Crystal	Space group	Method	Result
YPt₄Ge₁₂	Im-3, cubic	r²SCAN	4p orbital population per Ge atom (occupied states) 2.6; centre of gravity of the occupied Ge 4p states with respect to the Fermi energy -3.33 eV
Cs₂SnIBrCl₂	I4mm, tetragonal	r2SCAN+rVV10	formation energy relative to the convex hull 7 meV per atom; cohesive energy E_c 3.17 eV/atom; mass density 3.90 g/cm^3; spin-orbit-corrected formation energy per atom -1.651 eV/atom